First-principles data

Pd3S (Cmcm, orthorhombic), P_S center, x_P = 12.5% | r2SCAN+SOC | density of states within about 0.4 eV of the Fermi energy 0.518 states/eV per atom
MoW2N3 (P-6m2, hexagonal) | PET-MAD-S 1.6 (machine-learned potential) (remark: without LO-TO splitting) | ω_max(Γ) 479 cm⁻¹
SrIrNiZn (R3m) | hybrid DFT (HSE06) (remark: doubtful: it includes the strain energy of another functional's geometry) | formation enthalpy -0.2 eV atom⁻¹
AlWNbTi (P4mm, tetragonal) | DFT (r2SCAN) | atomic volume 16 Å3/atom
Hf4S2Se5Te (Pm, monoclinic), neutral v_Te center, supercell of 48 atoms | rev-vdW-DF2 | highest spin magnetic moment among all atomic sites 0.011 μ_B
Al3CuRu2 (P4/nmm, tetragonal), neutral v_Al center (8-fold site), relative to the pure elements, supercell of 24 atoms | DFT (PBEsol) | defect formation energy 2.4 eV
Ag2HgSiSe3Te (Cm), (010) surface, 16.7 Å film | DFT (r2SCAN) | E_vac − E_VBM 5.8 eV
NiTiGeSi (Pmn2_1, orthorhombic) | DFT (r2SCAN) | computed bandgap energy 0.0 eV
AlHf6As2 (P-62m, hexagonal), (10-10)-oriented surface, 6.3 Å slab | hybrid DFT (HSE06) | computed bandgap energy 0.0 eV
Cu2SiSeTe2 (Cmc2_1, orthorhombic), (010)-oriented surface, 3.5 Å slab | BEEF-vdW | electron affinity χ 3.9 eV
GaAlMo4W2 (Pmmm, orthorhombic) | hybrid DFT (HSE06) | computed bandgap energy 0.0 eV
VZnMgO4 (Imma, orthorhombic) | PBEsol+DMFT | largest long-lived d-shell local moment in the paramagnetic state 0.987 μ_B | maximum instantaneous local moment of a d shell 1.543 μ_B
ZnGeWO6 (P-31c, trigonal) | mTASK | average electron effective mass 1.21 m₀
Cu4Ti3Si2 (P-62m, hexagonal) | PET-MAD-S 1.6 (machine-learned potential) | frequency of the lowest Γ-point optical mode (negative values denote imaginary frequencies) 120.0 cm⁻¹
TaZr2Se6 (C2/m, monoclinic), sheet, 2-layer stack | HSE06+D3(BJ) | workfunction 5.0 eV
TiCu4 (Pnma), (001) surface, 19.2 Å film | BEEF-vdW | workfunction 4.9 eV
NiHfGe (P6_3mc, hexagonal), (10-10)-oriented surface, 10.6 Å slab | DFT (PBEsol) | E_surf 2.4 J m⁻²
Zn5AuPd4 (P4/mmm, tetragonal), (110)-oriented surface, 6.1 Å slab | hybrid DFT (HSE06) | computed bandgap energy 0.0 eV
strontium tin oxide (Imma, orthorhombic), S_O center (3-fold site), x_S = 4.17% | HISS | computed largest spacing between adjacent energy levels near the Fermi level 4.031 eV | computed HOMO-LUMO energy gap ΔEHL 4.031 eV [measured: SrSnO3 (Pnma): optical gap 3.88 eV (298 K, direct allowed, undoped sample, UV-visible absorption)]
AuBa2O2I (R-3m, rhombohedral), (11-20)-oriented surface, 4.3 Å slab | MACE-MPA-0 (machine-learned potential) | E_surf 0.4 J m⁻²
Rh2Pt (P-3m1), neutral Pt-on-Rh antisite, 27-atom cell, Pt-rich | DFT (PBEsol) | defect formation energy 0.0 eV
Ti6CN2 (P42/mnm) | PET-MAD-S 1.6 (machine-learned potential) (remark: without LO-TO splitting) | ω_max(Γ) 650 cm⁻¹
Rh8WV3 (C2/m, monoclinic) | HISS+SOC | density of states within about 0.4 eV of the Fermi energy 0.624 states/eV per atom
CsNiCl3-type rubidium cobalt trichloride, (11-20)-oriented surface, 10.4 Å slab | hybrid DFT (HSE06) | highest spin magnetic moment among all atomic sites 2.715 μ_B
HgNaRbF6 (P312, trigonal), (11-20)-oriented surface, 8.8 Å slab | PBEsol+D3(BJ) (remark: doubtful: it includes the strain energy of another functional's geometry) | E_surf 0.5 J m⁻²
NiSbO2 (C222_1, orthorhombic), (010)-oriented surface, 8.4 Å slab | DFT (PBEsol) | average nearest-neighbor distance ⟨dNN⟩ 1.932 Å | slab thickness between the outermost nuclei 7.750 Å | shortest interatomic distance 1.823 Å
RhTi2N (R-3m, rhombohedral), (11-20)-oriented surface, 5.8 Å slab | hybrid DFT (HSE06) | workfunction 3.5 eV
MoW2Nb (Fm-3m, cubic), Ta_Nb center, x_Ta = 25% | DFT (PBEsol) | density of states within about 0.4 eV of the Fermi energy 0.434 states/eV per atom
inverse Heusler Mn2CoGa (F-43m), Zn substituting for Mn (next to 4 Co and 4 Mn), 1 in 16 | PET-OMat-S (machine-learned potential) | substitution energy E_sub 0.6 eV
BiVO4 (Pbcn) | DFT (r2SCAN) | formation enthalpy -2.1 eV atom⁻¹
Co8Mn (I4/mmm, tetragonal) | PBEsol+DMFT | largest long-lived d-shell local moment in the paramagnetic state 3.122 μ_B | maximum instantaneous local moment of a d shell 3.418 μ_B
MgRb2Cl2Br2 (I4/mmm, tetragonal), (100)-oriented surface, 12.5 Å slab | vdW-DF-cx (remark: doubtful: it includes the strain energy of another functional's geometry) | E_surf 0.4 J m⁻²